DFT results

B20 GeRu(001) slab (space group P2₁3, No. 198), film 4.8 angstroms in thickness
functional: DFT-PBE
remark: doubtful: the cells may differ in a second way, such as a distortion that only some of them made, so their differences needn't come from the stated change
work function: 4.79 eV

Heusler MnNi2Ge (space group Fm-3m), (110) surface, 6.1 Å film
functional: DFT (LDA)
work function: 4.52 eV

cobalt(001) slab (space group Fm3̄m, No. 225), film 10.4 angstroms in thickness
functional: PW91
work function: 4.27 eV
experiment: Co (fcc, Fm-3m): work function = 5 eV

SeTeZr (space group P3m1, No. 156), two-dimensional (2D) nanosheet, number of layers: 3
functional: PBE+D3(BJ)
remark: doubtful
work function: 4.99 eV